First-principles data

With r²SCAN, we obtain for FeGaIn [Pmmm, orthorhombic] (spins ferromagnetic) a density of states within about 0.4 eV of the Fermi level of 0.467 states/eV per atom, a spin polarisation near the Fermi level of -7.69 % and a largest spin moment on one atom of 2.098 μB.

Calculations on ordered Ba2Zn0.5Cd0.5 [P4/nmm, tetragonal] with GGA-PBEsol yield a density of states within about 0.4 eV of the Fermi level of 1.002 states/eV per atom.

With GGA-PBEsol, we obtain for SrMg2Co4Si4 [I-42m, tetragonal] (at 5 GPa) a density of states within about 0.4 eV of the Fermi level of 0.501 states/eV per atom.

Calculations on V2W4C3N3 [P3m1, trigonal] (on the lattice of Nb2W4C3N3) with LDA yield a density of states within about 0.4 eV of the Fermi level of 0.343 states/eV per atom.

Calculations on PdPb [Pnma, orthorhombic] with GGA-PBEsol yield a density of states within about 0.4 eV of the Fermi level of 0.369 states/eV per atom.

Calculations on CoAuPd4Sn6 [P-3m1, trigonal] with SG4 yield a density of states within about 0.4 eV of the Fermi level of 0.494 states/eV per atom.

Calculations on MoPd3 [Pm-3m, cubic] with mBEEF yield a density of states within about 0.4 eV of the Fermi level of 0.683 states/eV per atom and a largest spin moment on one atom of 1.914 μB.

With r²SCAN, we obtain for TaTiRu10 [Pmmm] a density of states within about 0.4 eV of the Fermi level of 0.970 states/eV per atom.

Calculations on C14 ZrMn2 (no spin) with GGA-PBEsol yield a density of states within about 0.4 eV of the Fermi level of 1.386 states/eV per atom and an energy relative to the ferromagnetic start of 2.86 meV per Mn atom.

With SG4, we obtain for TaVB4 [Pmma, orthorhombic] a density of states within about 0.4 eV of the Fermi level of 0.396 states/eV per atom.

With GGA-PBEsol, we obtain for LaMn2Si2N [Cmmm, orthorhombic] (-0.5% uniaxial strain along [100]) a density of states within about 0.4 eV of the Fermi level of 0.696 states/eV per atom, a largest spin moment on one atom of 1.842 μB, an energy relative to the unstrained cell of 0.302 meV/atom and a uniaxial stress, positive in tension of -1.417 GPa.

Calculations on HfZr2TiN4 [Pmmm] with HSEsol yield a density of states within about 0.4 eV of the Fermi level of 0.291 states/eV per atom.

Calculations on Fe2Pd3 [Cmcm] (spins up-up-down-down) with GGA-PBEsol yield a density of states within about 0.4 eV of the Fermi level of 1.118 states/eV per atom, a largest spin moment on one atom of 2.931 μB and an energy relative to the parallel start of 105.4 meV per Fe atom.

With r²SCAN, we obtain for Ir2Ta [Pnma, orthorhombic] a density of states within about 0.4 eV of the Fermi level of 0.505 states/eV per atom, a shear modulus (Hill average) of 156.9 GPa, a Young's modulus (Hill average) of 404.6 GPa, a Poisson's ratio (Hill average) of 0.289, a longitudinal speed of sound in a polycrystal of 5.081 km/s and a transverse speed of sound in a polycrystal of 2.769 km/s.

Calculations on Co2Ag2CuNi [C2/m, monoclinic] with r²SCAN yield a density of states within about 0.4 eV of the Fermi level of 0.707 states/eV per atom, a spin polarisation near the Fermi level of -60.12 % and a largest spin moment on one atom of 2.056 μB.

Calculations on Li3MgRe2Pd18 [I4mm, tetragonal] with r²SCAN+rVV10 yield a density of states within about 0.4 eV of the Fermi level of 0.902 states/eV per atom.